First-principles data

Calculations on an In atom (bonded to 6 O; 3.67 Å from the defect) (the lower in coupling of 2 such) at an O vacancy (charge 0; the missing O was bonded to 2 In and 1 Ga; nearest metals In at 1.6 Å, Ga at 1.7 Å, In at 2.6 Å, In at 3.3 Å and In at 3.6 Å) in a-InGaO (In:Ga = 2:1) with LAK on r2SCAN geometries (remark: such values missed their lab check, which had only other elements; a learned potential made the glass; the sign means little, as η is near 1) yield a QCC C_Q for In-115 of 211 MHz.

With RPBE ΔSCF on r2SCAN+rVV10 geometries, we obtain for a surface Cu atom (bonded to 12 Cu, and to N of the adsorbate; 1.7 Å below the adsorbate-free surface's top heavy atom) beside adsorbed atomic N on clean Cu(100) surface (0.99 nm⁻² coverage) a Cu 2p3/2 binding energy (referenced to the Fermi level, calibrated to one measured line) of 932.70 eV and a Cu 2p3/2 core-level shift with respect to the substrate line of -0.11 eV.

Calculations on the band of the Hf-Cl stretch of Cl bonded to Hf (mixed with the Hf-O stretch of OH bonded to Hf and Si; the lower in wavenumber of 2 such; one mode per cell) at the reacting site after the step O-HfCl3* + MeOH → O-HfCl2(OMe)* + HCl (earlier: HfCl4 binds at O-H and loses Cl as HCl) on (101) surface of α-cristobalite SiO2 with 4.9 Q³ silanols/nm² (cell covering 1.6 square nanometres) with PBEsol (remark: the product may have lower forms) yield a mean length of the bonds involved in the stretch of 2.391 Å.

Calculations on the gas-phase dissociation In(NH2)(NHtBu)2 → In(NH2)(NHtBu) + NHtBu with PBE0-D3(BJ)//ωB97X-D3(BJ) (remark: not checked against measurements) yield a D_0 of 2.64 eV.

With r2SCAN+rVV10, we obtain for a freestanding ZrO2 membrane with (101) faces and 6 cation layers, derived from the tetragonal P42/nmc polymorph (indexed on a 3.6 × 3.6 × 5.2 Å cell, with 2 H2O taken up on each face, doped with 2 N for O and 1 O vacancy per 45 Å² cell, dopants in the second cation layer) (remark: not checked against measurements; includes a lasting rearrangement of the host; sensitive to the arrangement of H) a dopant-induced shift in the vacuum-level step ΔE_vac (dopant side minus far side) of -0.53 eV.

With HISS, we obtain for P replacing N complexed with H in an interstitial position in GaN (gallium mononitride) (total magnetization (μB): 1 for q = 0, 0 for q = -1, metastable minimum for q = -1) (remark: one charge is never the lowest (negative U); such values missed their lab check) a vertical excitation energy from the defect level to the CBM, initial charge state -1 of 2.47 eV and a vertical luminescence energy for valence-band hole capture, initial defect charge -1 of 1.59 eV.

Calculations on Rh(cyclo[CCHCHCHCH])/Rh(100) with optB88-vdW//rev-vdW-DF2 (remark: the same calculation in rev-vdW-DF2 missed its lab check; an adsorbate's ring lies on the surface, and has nearly left its metal) yield a ΔE_f (vs. Rh(s), CH4(g), H2(g)) of 4.91 eV.

With r2SCAN+rVV10, we obtain for tetragonal (P42/nmc) ZrO2 co-doped with 12.5 at.% La and 6.25 at.% W (cation basis) (fully relaxed, single Zr26La4W2O64 SQS) (remark: this method missed its lab check; the tetragonal cell is distorted, and is tetragonal only on average; the cell is held, and may deform if free; functionals disagree widely) a direction-averaged clamped-strain static permittivity of 50.7, a lowest eigenvalue of the clamped static dielectric tensor of 25.1, an intermediate principal static dielectric constant (strain-clamped) of 47.6 and a highest principal component of the static clamped-strain permittivity of 79.3.

With B3LYP-D4/C-PCM, we obtain for the third reaction intermediate for water-induced, NH3-promoted rupture of the Si-N bond in a Si(NHSiH3)F2-NHSiH3 cluster representing silicon nitride, in aqueous solution (3 further explicit waters, etchant at 1 mol/L, associative path; at this point: adduct) an interatomic distance r(Si-N) for the bond to the departing group of 2.109 Å, a Si-O bond length (entering group) of 1.607 Å and a new bond–leaving group bond angle of 89 degrees.

Calculations on an O atom (neighbours Ga at 1.84 Å (which has 3 O), Ga at 1.84 Å (4 O), Zn at 2.04 Å (5 O); 2.45 Å from the defect) at an O vacancy with one H 2.3 Å away (charge 0; as H on metal; the missing O was bonded to 1 Ga and 2 Zn; the metals nearest to the vacant site are Ga at 1.6 Å, Zn at 2.0 Å, Zn at 2.7 Å, Ga at 3.0 Å and Ga at 3.7 Å) in amorphous InGaZnO4 of low density (5.53 g/cm³) with LAK on r2SCAN geometries (remark: a learned potential made the glass; the structure isn't a minimum in HSE06; it may ionize in a larger cell; this form is never the stable one in HSE06) yield an integrated s spin density within the atom's PAW sphere of 0.005 electrons and a p-orbital spin population in the atom's PAW sphere of 0.047 electrons.

Calculations on an O atom (bonded to 3 Ga; 3.66 Å from the defect) at interstitial H (charge -1; as a hydroxyl; nearest metals Ga at 2.3 Å, Zn at 2.5 Å, Ga at 2.7 Å, Zn at 2.8 Å and Ga at 2.9 Å) in a-GaZnO (Ga:Zn = 2:1) with r²SCAN (remark: such values missed their lab check; a learned potential made the glass; metals trap two of the electrons) yield a ¹⁷O quadrupole coupling constant (C_Q) of 3.85 MHz and a quadrupole asymmetry parameter η of 0.22.

With r2SCAN ΔSCF on HSE06 geometries, we obtain for an added F atom (bonded to 2 Si at 1.68 to 1.77 Å with an angle of 167°; 0.3 Å into the amorphous SiO2 from the interface) at a regular Si-Si bond with added F (charge +1; 0.2 Å into the amorphous SiO2 from the interface) in a stack of Si(001) with an overlayer of SiO2 (remark: atoms' shifts narrowly missed their lab check; one small model of the interface) a F 1s BE (vs. Si VBM, calibrated to one measured peak) of 688.99 eV.